First-principles data

Q: What does spin-polarised G0W0@r²SCAN (with r²SCAN+U's spin-orbit coupling added) give for CoAl2O4 (Fd-3m) (start: r²SCAN)?
A: The QP gap Eg (G0W0/r2SCAN, with spin-orbit interaction) is 5.02 eV, the exchange splitting of the conduction band edge from G0W0 on top of r2SCAN including spin-orbit coupling is 0.00 eV and the E(lowest empty d) − E_CBM (G₀W₀/r²SCAN + SOC) is 0.08 eV.